Q: What does r²SCAN+D4 give for H₂S₅ (space group C2/c)?
A: The density is 1.86 g/cm3 and the E_compound − E_competing phases is 40 meV atom⁻¹.